First-principles data

Calculations on CH2CHCH2* on Ir(111) (lateral cell area: 1.03 nm²) with rev-vdW-DF2 yield an integral formation energy per adsorbate at 1.0 nm⁻², CH4(g)/H2(g) references of 1.60 eV, an integral formation energy per adsorbate at 1.9 nm⁻², CH4(g)/H2(g) references of 1.67 eV, an integral formation energy per adsorbate at 2.9 nm⁻², CH4(g)/H2(g) references of 1.75 eV, an integral formation energy per adsorbate at 3.9 nm⁻², CH4(g)/H2(g) references of 1.82 eV, an integral formation energy per adsorbate at 4.8 nm⁻², CH4(g)/H2(g) references of 2.20 eV and an integral formation energy per adsorbate at 6.8 nm⁻², CH4(g)/H2(g) references of 2.98 eV.
With rev-vdW-DF2, we obtain for atomic H adlayer on N/Ti-terminated TiN(100) (lateral cell area: 1.07 nm²) (remark: not checked against measurements) an average formation energy per adsorbate at a coverage of 0.9 nm⁻², relative to gas-phase H2 of 0.25 eV, an average formation energy per adsorbate at a coverage of 3.7 nm⁻², relative to gas-phase H2 of 0.31 eV, an average formation energy per adsorbate at a coverage of 5.6 nm⁻², relative to gas-phase H2 of 0.33 eV, an average formation energy per adsorbate at a coverage of 9.3 nm⁻², relative to gas-phase H2 of 0.36 eV and an average formation energy per adsorbate at a coverage of 11.2 nm⁻², relative to gas-phase H2 of 0.39 eV.
With RPBE//rev-vdW-DF2, we obtain for the CHC adlayer on the Sc/Si-terminated ScSi(010) surface (c < a < b) (lateral cell area: 1.16 nm²) (remark: not checked against measurements; the surface itself rearranges; at best metastable in rev-vdW-DF2; lies above a mixture of thinner and denser layers in rev-vdW-DF2) an integral formation energy per adsorbate at 8.6 nm⁻², CH4(g)/H2(g) references of 4.27 eV.
With RPBE//rev-vdW-DF2, we obtain for a layer of Cl adatoms on the N-terminated ε-TaN(10-11) surface (lateral cell area: 1.12 nm²) (remark: not checked against measurements; the surface itself rearranges) an average formation energy per adsorbate at a coverage of 10.7 nm⁻², relative to gas-phase Cl2 of -1.56 eV and an average formation energy per adsorbate at a coverage of 12.5 nm⁻², relative to gas-phase Cl2 of -1.20 eV.
With rev-vdW-DF2, we obtain for an adlayer of Al(CH3) on Co(0001) (0.85 nm² cell) (remark: not checked against measurements; the surface itself rearranges; at best metastable in rev-vdW-DF2; a forced packing, past saturation) an average formation energy per adsorbed species at 12.9 per square nanometre, referred to solid aluminum and the gases CH4 and H2 of 0.41 eV.
Calculations on an adlayer of Cp on Al-terminated γ-TiAl(110) (lateral cell area: 1.83 nm²) with optB88-vdW//rev-vdW-DF2 (remark: not checked against measurements; the surface itself rearranges; at best metastable in rev-vdW-DF2; a forced packing, past saturation) yield an integral formation energy per adsorbate at 5.5 nm⁻², CH4(g)/H2(g) references of 6.14 eV.
Calculations on a C5H5 overlayer on Si-terminated TaSi2(10-12) (lateral cell area: 2.04 nm²) with rev-vdW-DF2 (remark: not checked against measurements; a forced packing, past saturation) yield an integral formation energy per adsorbate at 5.9 nm⁻², CH4(g)/H2(g) references of 6.33 eV.
With optB88-vdW//rev-vdW-DF2, we obtain for CHC-covered Co/Si-terminated CoSi2(110) (lateral cell area: 1.21 nm²) (remark: not checked against measurements; the surface itself rearranges; at best metastable in rev-vdW-DF2) an integral formation energy per adsorbate at 9.9 nm⁻², CH4(g)/H2(g) references of 3.71 eV.
Calculations on NH2-covered Al/Ni-terminated NiAl(110) (lateral cell area: 0.94 nm²) with r2SCAN+rVV10//rev-vdW-DF2 (remark: not checked against measurements) yield an integral formation energy per adsorbate at 1.1 nm⁻², NH3(g)/H2(g) references of -0.46 eV, an integral formation energy per adsorbate at 4.3 nm⁻², NH3(g)/H2(g) references of -0.50 eV, an integral formation energy per adsorbate at 6.4 nm⁻², NH3(g)/H2(g) references of -0.48 eV and an integral formation energy per adsorbate at 8.5 nm⁻², NH3(g)/H2(g) references of -0.46 eV.
With rev-vdW-DF2, we obtain for an adlayer of MoCp on Mo(110) (lateral cell area: 1.75 nm²) (remark: not checked against measurements; at best metastable in rev-vdW-DF2; a forced packing, past saturation) an average formation energy per adsorbed species at 4.6 per square nanometre, referred to solid molybdenum and the gases CH4 and H2 of 5.15 eV.
Calculations on an adlayer of atomic Si on Si-terminated PtSi(011) (axes b < a < c) (1.58 nm² cell) with rev-vdW-DF2 (remark: not checked against measurements; lies above a mixture of thinner and denser layers in rev-vdW-DF2) yield an integral formation energy per adsorbate at 2.5 nm⁻², SiH4(g)/H2(g) references of -0.13 eV and an integral formation energy per adsorbate at 5.1 nm⁻², SiH4(g)/H2(g) references of -0.12 eV.
Calculations on adsorbed layer of H atoms on W(110) (lateral cell area: 1.14 nm²) with rev-vdW-DF2 yield an average formation energy per adsorbate at a coverage of 0.9 nm⁻², relative to gas-phase H2 of -0.73 eV, an average formation energy per adsorbate at a coverage of 2.6 nm⁻², relative to gas-phase H2 of -0.76 eV, an average formation energy per adsorbate at a coverage of 5.3 nm⁻², relative to gas-phase H2 of -0.76 eV, an average formation energy per adsorbate at a coverage of 7.9 nm⁻², relative to gas-phase H2 of -0.74 eV, an average formation energy per adsorbate at a coverage of 10.5 nm⁻², relative to gas-phase H2 of -0.74 eV and an average formation energy per adsorbate at a coverage of 14.1 nm⁻², relative to gas-phase H2 of -0.72 eV.
Calculations on an adlayer of SiH on Cu(111) (0.9 nm² cell) with r2SCAN+rVV10//rev-vdW-DF2 yield an integral formation energy per adsorbate at 1.1 nm⁻², SiH4(g)/H2(g) references of -0.20 eV, an integral formation energy per adsorbate at 4.4 nm⁻², SiH4(g)/H2(g) references of -0.61 eV, an integral formation energy per adsorbate at 6.7 nm⁻², SiH4(g)/H2(g) references of -0.61 eV, an integral formation energy per adsorbate at 8.9 nm⁻², SiH4(g)/H2(g) references of -0.55 eV, an integral formation energy per adsorbate at 11.1 nm⁻², SiH4(g)/H2(g) references of -0.47 eV and an integral formation energy per adsorbate at 13.3 nm⁻², SiH4(g)/H2(g) references of -0.33 eV.
Calculations on the Si-terminated (210) surface of HfSi (indexed with b < c < a) with a layer of adsorbed N atoms (lateral cell area: 1.07 nm²) with optB88-vdW//rev-vdW-DF2 (remark: not checked against measurements) yield an average formation energy per adsorbate at a coverage of 0.9 nm⁻², relative to gas-phase N2 of -1.37 eV, an average formation energy per adsorbate at a coverage of 3.7 nm⁻², relative to gas-phase N2 of -1.34 eV, an average formation energy per adsorbate at a coverage of 5.6 nm⁻², relative to gas-phase N2 of -1.30 eV and an average formation energy per adsorbate at a coverage of 7.5 nm⁻², relative to gas-phase N2 of -1.29 eV.
Calculations on SiF* on Rh(111) (lateral cell area: 1.01 nm²) with RPBE//rev-vdW-DF2 (remark: the surface itself rearranges) yield a coverage-dependent average formation energy per adsorbate, θ = 11.9 nm⁻², relative to HF, SiH4 and H2 in the gas phase of -1.98 eV.
With rev-vdW-DF2, we obtain for the C49-TiSi2(021) slab (bulk axes a < c < b) with a layer of H adatoms on its Si-terminated surface (lateral cell area: 1.36 nm²) (remark: not checked against measurements; lies above a mixture of thinner and denser layers in rev-vdW-DF2) an average formation energy per adsorbate at a coverage of 7.4 nm⁻², relative to gas-phase H2 of -0.24 eV.
With RPBE//rev-vdW-DF2, we obtain for an adlayer of SiH on Ni/Si-terminated NiSi(111) (1.16 nm² cell) (remark: not checked against measurements; the surface itself rearranges) an integral formation energy per adsorbate at 11.2 nm⁻², SiH4(g)/H2(g) references of -0.02 eV.
Calculations on carbon adatom layer on the silicon-terminated NbSi2(10-12) surface (lateral cell area: 1.53 nm²) with RPBE//rev-vdW-DF2 (remark: not checked against measurements) yield an integral formation energy per adsorbate at 0.7 nm⁻², CH4(g)/H2(g) references of 2.16 eV.
Calculations on an adlayer of atomic Cl on Mo/Si-terminated tetragonal MoSi2(110) (1.25 nm² cell) with RPBE//rev-vdW-DF2 (remark: not checked against measurements; at best metastable in rev-vdW-DF2) yield an average formation energy per adsorbate at a coverage of 12.8 nm⁻², relative to gas-phase Cl2 of -0.70 eV.
Calculations on an acac overlayer on the mixed Co/Si termination of CoSi(100) (1.56 nm² cell, acac: acetylacetonate) with r2SCAN+rVV10//rev-vdW-DF2 (remark: not checked against measurements; the slab's lower magnetic state isn't used) yield a coverage-dependent average formation energy per adsorbate, θ = 0.6 nm⁻², relative to CH4, H2O and H2 in the gas phase of 4.07 eV, a coverage-dependent average formation energy per adsorbate, θ = 1.3 nm⁻², relative to CH4, H2O and H2 in the gas phase of 4.02 eV, a coverage-dependent average formation energy per adsorbate, θ = 1.9 nm⁻², relative to CH4, H2O and H2 in the gas phase of 4.15 eV, a coverage-dependent average formation energy per adsorbate, θ = 2.6 nm⁻², relative to CH4, H2O and H2 in the gas phase of 4.33 eV, a coverage-dependent average formation energy per adsorbate, θ = 3.2 nm⁻², relative to CH4, H2O and H2 in the gas phase of 4.55 eV and a coverage-dependent average formation energy per adsorbate, θ = 3.8 nm⁻², relative to CH4, H2O and H2 in the gas phase of 5.02 eV.
Calculations on an adlayer of CHC on Si/Ti-terminated Ti5Si3(0001) (1.44 nm² cell) with rev-vdW-DF2 (remark: not checked against measurements; the program warned about an electronic state) yield an integral formation energy per adsorbate at 0.7 nm⁻², CH4(g)/H2(g) references of 0.86 eV, an integral formation energy per adsorbate at 2.8 nm⁻², CH4(g)/H2(g) references of 1.45 eV, an integral formation energy per adsorbate at 3.5 nm⁻², CH4(g)/H2(g) references of 1.78 eV, an integral formation energy per adsorbate at 5.6 nm⁻², CH4(g)/H2(g) references of 2.34 eV and an integral formation energy per adsorbate at 6.9 nm⁻², CH4(g)/H2(g) references of 2.66 eV.
Calculations on phosphorus adatom layer on the silicon-terminated Mo5Si3(110) surface (lateral cell area: 1.01 nm²) with RPBE//rev-vdW-DF2 (remark: not checked against measurements) yield an integral formation energy per adsorbate at 1.0 nm⁻², PH3(g)/H2(g) references of -0.95 eV, an integral formation energy per adsorbate at 4.0 nm⁻², PH3(g)/H2(g) references of -0.91 eV, an integral formation energy per adsorbate at 6.0 nm⁻², PH3(g)/H2(g) references of -0.76 eV, an integral formation energy per adsorbate at 8.0 nm⁻², PH3(g)/H2(g) references of -0.49 eV, an integral formation energy per adsorbate at 11.9 nm⁻², PH3(g)/H2(g) references of -0.20 eV and an integral formation energy per adsorbate at 13.9 nm⁻², PH3(g)/H2(g) references of -0.11 eV.
With r2SCAN+rVV10//rev-vdW-DF2, we obtain for fluorine adatom layer on the aluminum-terminated Al3Ti(110) surface (lateral cell area: 1.4 nm²) (remark: not checked against measurements; lies above a mixture of thinner and denser layers in rev-vdW-DF2) an average formation energy per adsorbate at a coverage of 2.1 nm⁻², relative to gas-phase F2 of -4.48 eV and an average formation energy per adsorbate at a coverage of 4.3 nm⁻², relative to gas-phase F2 of -4.49 eV.
With r2SCAN+rVV10//rev-vdW-DF2, we obtain for SiCl* on Ni(111) (lateral cell area: 0.85 nm²) (remark: not checked against measurements; at best metastable in rev-vdW-DF2; a forced packing, past saturation) a coverage-dependent average formation energy per adsorbate, θ = 13.0 nm⁻², relative to SiH4, HCl and H2 in the gas phase of -1.00 eV.